At the r²SCAN level, CaIn (space group Pm-3m) shows a ρ of 4.55 g/cm³, an energy relative to competing phases of 7 meV/atom, a cohesion energy of 2.82 eV per atom and a DOS at E<sub>F</sub> of 0.43 per eV per atom.
According to r2SCAN+rVV10, monoclinic In(TeO<sub>3</sub>)F (space group P2<sub>1</sub>/c, no. 14) has a ρ of 5.99 g/cm³, an energy relative to competing phases of -13 meV/atom and a cohesion energy of 4.20 eV per atom.
At the r2SCAN+rVV10 level, Cs2ThBr6 (space group P-3m1) shows a ρ of 4.79 g/cm³, an energy relative to competing phases of -74 meV/atom and a cohesion energy of 3.95 eV per atom.
According to r²SCAN, tetragonal Sc<sub>3</sub>Ru<sub>2</sub>In (space group P4/mmm, no. 123) has a ρ of 6.84 g/cm³, a cohesion energy of 5.16 eV per atom and a DOS at E<sub>F</sub> of 0.484 per eV per atom.
According to r2SCAN+rVV10, monoclinic NaMgPO<sub>4</sub> (sodium magnesium orthophosphate) (space group P2<sub>1</sub>, no. 4) has a ρ of 2.62 g/cm³, an energy relative to competing phases of 60 meV/atom and a cohesion energy of 5.24 eV per atom.
At the r²SCAN level, BaHfCl6 (space group R-3) shows a ρ of 3.57 g/cm³, an energy relative to competing phases of 38 meV/atom and a cohesion energy of 4.44 eV per atom.
According to r²SCAN, ZnGa2TiN4 (space group P21) has a ρ of 5.49 g/cm³, an energy relative to competing phases of 15 meV/atom and a cohesion energy of 4.72 eV per atom.
At the r²SCAN level, cubic Mg<sub>3</sub>Co<sub>4</sub>Ge<sub>4</sub> (space group I-43m, no. 217) shows a ρ of 5.75 g/cm³, a cohesion energy of 3.72 eV per atom and a DOS at E<sub>F</sub> of 0.433 per eV per atom.
At the r²SCAN level, cubic ScCoAl<sub>2</sub> (space group Fm-3m, no. 225) shows a ρ of 4.45 g/cm³, a cohesion energy of 4.28 eV per atom and a DOS at E<sub>F</sub> of 0.353 per eV per atom.
At the r²SCAN level, Heusler Ru<sub>2</sub>NbGa (space group Fm-3m, no. 225) shows a ρ of 10.38 g/cm³, an energy relative to competing phases of -202 meV/atom, a cohesion energy of 6.05 eV per atom and a DOS at E<sub>F</sub> of 0.04 per eV per atom.
At the r2SCAN+U level, rhombohedral Na<sub>3</sub>FeF<sub>6</sub> (trisodium hexafluoroferrate) (space group R3, no. 146) shows a ρ of 3.09 g/cm³ and an energy relative to competing phases of 9 meV/atom.
At the r2SCAN+rVV10 level, tetragonal Ba<sub>2</sub>Bi (space group I4/mmm, no. 139) shows a ρ of 5.34 g/cm³, an energy relative to competing phases of 193 meV/atom, a cohesion energy of 3.17 eV per atom and a DOS at E<sub>F</sub> of 0.38 per eV per atom.